Simulation summary

crystal	symmetry	case	method	remark	result
reaction Ti(N(CH3)2)4* + H* → Ti(N(CH3)2)3* + HN(CH3)2* on Si/Ti-terminated Ti5Si3(0001)	-	-	harmonic transition-state theory on r2SCAN+rVV10//rev-vdW-DF2	the same calculation in rev-vdW-DF2 missed its lab check on barriers; run without spin, with rev-vdW-DF2's change with spin added; the program warned about an electronic state; an H atom lies under the surface at this top, so a lower path may exist; a much lower path may exist; only an estimate, as no saddle converged	log10 of the forward rate constant in s⁻¹ at 200 °C, per site at unit coverages -7.3; log10 of the forward rate constant in s⁻¹ at 300 °C, per site at unit coverages -3.6; log10 of the forward rate constant in s⁻¹ at 400 °C, per site at unit coverages -1.1; log10(k_rev/s⁻¹) at 300 °C, per site at unit coverages 1.0
Ru	P63/mmc	ordered alloy with Hf on 1 of 16 Ru sites, neutral Ru15Hf cell of symmetry P-6m2, in tension along [0001], other stresses relaxed	r²SCAN	run without spin, though a magnetic state lies lower at the highest stress	length of the most stretched Ru–Ru bond at 0% tensile strain 2.666 Å; length of the most stretched Ru–Ru bond at 1% tensile strain 2.683 Å; length of the most stretched Ru–Ru bond at 2.5% tensile strain 2.710 Å; length of the most stretched Ru–Ru bond at 5% tensile strain 2.758 Å; length of the most stretched Ru–Ru bond at 7.5% tensile strain 2.813 Å; length of the most stretched Ru–Ru bond at 10% tensile strain 2.921 Å
α-cristobalite SiO2(101) with 4.9 single silanols per nm²	-	band of the bend of OH bonded to Si (the 2nd highest in wavenumber of 3 such; one mode per cell) at the reacting site before the step Mg-O-H* + HfCl4 → Mg-O-HfCl3* + HCl (earlier: MgCp2 binds at O-H and loses Cp as CpH, then H2O replaces the grafted group's Cp with OH, releasing CpH), 1.6 nm² cell	rev-vdW-DF2	not checked against measurements; other bonds also changed, which the equation doesn't show	integrated IR absorption intensity per cell, polarised along the surface normal 12 km/mol
ditantalum silicide	I4/mcm, tetragonal	freestanding 1.76-nm-thick (101)-oriented thin film, 27-atomic-layer slab, both surfaces Ta-terminated, unrelaxed spacing of 0.34 Å to the subsurface Si layer, T = 300 K, transport along [010]	r²SCAN	not checked against measurements	ballistic conductance normalised to width 4.71 G₀/nm; ballistic conductance normalised to cross-sectional area 0.207 ×10¹⁵ S/m²; area-normalized ballistic conductance relative to bulk 0.503; ratio of electrical conductivity to that of the bulk for a common constant relaxation time 0.186